Calculated properties

Crystal  Case  Theory  Remark  Result
reaction Rh(cod)(Cp)* → Rh(cyclo[CH2CH2CHCHCH2CHCHCH])(Cp)* + H* on Rh(111) precovered with 5.1 H per nm²  1.57 nm² cell, cod: 1,5-cyclooctadiene  optB88-vdW//rev-vdW-DF2  the same calculation in rev-vdW-DF2 missed its lab check on clean surfaces' barriers  activation energy from the adsorbed reactant 0.75 eV; TS energy shift, covered minus clean surface, gas-referenced 0.04 eV
decomposition of surface-bound CH3CH2OH to surface-bound CH2CH2OH and hydrogen adatom on Ir(111)  -  RPBE//rev-vdW-DF2  -  activation energy from the adsorbed reactant 0.90 eV; E_TS relative to the gas-phase reactant 0.93 eV
reaction Mo(CH3NCH2)(N(CH3)2)* → Mo(N(CH3)2)* + CH3NCH2* on Si-terminated Mo3Si(110)  -  r2SCAN+rVV10//rev-vdW-DF2  the same calculation in rev-vdW-DF2 missed its lab check  activation energy from the adsorbed reactant 1.23 eV
the reaction Al(N(CH3)2)I2* → AlI2* + N(CH3)2* on Al-terminated θ-CuAl2(001)  -  r2SCAN+rVV10//rev-vdW-DF2  the same calculation in rev-vdW-DF2 missed its lab check  activation energy from the adsorbed reactant 1.12 eV; E_TS relative to the gas-phase reactant -1.44 eV
elementary step MoOI3* + * → MoI3* + O* on tetragonal MoSi2(112) with Si termination  -  r2SCAN+rVV10//rev-vdW-DF2  the same calculation in rev-vdW-DF2 missed its lab check; the saddle has no imaginary mode on a rigid slab; further bonds break past the saddle  activation energy from the adsorbed reactant 0.15 eV
dissociation step *BH2N(CH3)2 → *N(CH3)2 + *BH2 on the (321) facet of Mo  -  RPBE//rev-vdW-DF2  -  activation energy from the adsorbed reactant 0.83 eV; E_TS relative to the gas-phase reactant -0.50 eV
cyclo[CH2CH2CH2CH2CHCH]* -> cyclo[CH2CH2CH2CHCHCH]* + H* on Al-terminated RuAl(100)  -  r2SCAN+rVV10//rev-vdW-DF2  the same calculation in rev-vdW-DF2 missed its lab check  activation energy from the adsorbed reactant 0.83 eV; E_TS relative to the gas-phase reactant 0.15 eV
the reaction CH3C(N)NC(CH)O* → CH3C(N)N* + CHCO* on Cu(111)  -  r2SCAN+rVV10//rev-vdW-DF2  the same calculation in rev-vdW-DF2 missed its lab check  activation energy from the adsorbed reactant 1.00 eV
dissociation of adsorbed Mo(NH)F5 into adsorbed MoNF5 and H on Mo/N-terminated β-Mo2N(001)  -  RPBE//rev-vdW-DF2  -  activation energy from the adsorbed reactant 0.78 eV
the reaction CH2CO* → CH2C* + O* on Co(0001)  -  RPBE//rev-vdW-DF2  -  activation energy from the adsorbed reactant 0.92 eV; E_TS relative to the gas-phase reactant 0.55 eV
the reaction cyclo[C(C(C)(CH3))CHCHC(CH2)CHCH]* → cyclo[C(C(C)(CH3))CHCHC(CH)CHCH]* + H* on Ru(10-11)  -  rev-vdW-DF2  this method missed its lab check  activation energy from the adsorbed reactant 0.49 eV
the reaction SiH3N(CH3)2* → N(CH3)2* + SiH3* on Si-terminated MnP-type RhSi(011) (axes b < a < c)  -  r2SCAN+rVV10//rev-vdW-DF2  the same calculation in rev-vdW-DF2 missed its lab check; it probably has a faster way to split  activation energy from the adsorbed reactant 0.78 eV; E_TS relative to the gas-phase reactant -1.20 eV
surface decomposition of CNH* to CN* + H* on the Si termination of TiSi2(111) in the C54 phase  -  r2SCAN+rVV10//rev-vdW-DF2  the same calculation in rev-vdW-DF2 missed its lab check; the surface itself rearranges  activation energy from the adsorbed reactant 1.07 eV
CH2NH2(ads) → CHNH2(ads) + H(ads) on CoSi(100) with mixed Co/Si termination  -  RPBE//rev-vdW-DF2  the barrier may be too low, as DFT didn't follow the whole path  activation energy from the adsorbed reactant 1.02 eV
the reaction CH3CH2CH2* → CH3CH2CH* + H* on Ni-terminated δ-Ni2Si(100) (axes b < a < c)  -  optB88-vdW//rev-vdW-DF2  the same calculation in rev-vdW-DF2 missed its lab check  activation energy from the adsorbed reactant 0.64 eV
SiH2N(CH3)2* decomposition to N(CH3)2* + SiH2* on an Si-terminated PtSi(011) slab with axes labelled so that b < a < c  -  RPBE//rev-vdW-DF2  -  activation energy from the adsorbed reactant 0.54 eV
dissociation step *CCCCC → *CCCC + *C on the (110) facet of CoAl terminated by both Al and Co  -  rev-vdW-DF2  this method missed its lab check  activation energy from the adsorbed reactant 1.44 eV
the reaction CH3CH2CH* → CH3CH2C* + H* on Al-terminated Al3Ta(110)  -  RPBE//rev-vdW-DF2  -  activation energy from the adsorbed reactant 1.05 eV
scission of surface-bound CCN into surface-bound CN and a carbon adatom on the Al termination of Al3Ti(110)  -  RPBE//rev-vdW-DF2  a much lower path may exist  activation energy from the adsorbed reactant 2.10 eV
the reaction Co(tmeda)Cl2* → Co(CH3N(CH3)CH2CHN(CH3)CH3)Cl2* + H* on Si-terminated CoSi2(111)  tmeda: tetramethylethylenediamine  r2SCAN+rVV10//rev-vdW-DF2  the same calculation in rev-vdW-DF2 missed its lab check; the path may rise further; the barrier may be too low, as DFT didn't follow the whole path; only an estimate, as no saddle converged  activation energy from the adsorbed reactant 1.72 eV; E_TS relative to the gas-phase reactant -0.16 eV
loss of one Cl atom from adsorbed SiBrCl to the surface, forming SiBr* and Cl*, on Si-terminated NbSi2(10-12)  -  optB88-vdW//rev-vdW-DF2  the same calculation in rev-vdW-DF2 missed its lab check  activation energy from the adsorbed reactant 0.24 eV
Al(CH3)2Cl_ad → Al(CH3)2_ad + Cl_ad on Al-terminated γ-TiAl (110)  -  optB88-vdW//rev-vdW-DF2  the same calculation in rev-vdW-DF2 missed its lab check; the top lies below the separated reactants or products  activation energy from the adsorbed reactant 0.21 eV; E_TS relative to the gas-phase reactant -1.08 eV
CH2OH(ads) → HCHO(ads) + H(ads) on RhAl(110) with mixed Al/Rh termination  -  optB88-vdW//rev-vdW-DF2  the same calculation in rev-vdW-DF2 missed its lab check  activation energy from the adsorbed reactant 0.52 eV
H–N bond cleavage in adsorbed NH, leaving H* and N*, on NiAl(110) with mixed Al/Ni termination  -  RPBE//rev-vdW-DF2  -  activation energy from the adsorbed reactant 1.83 eV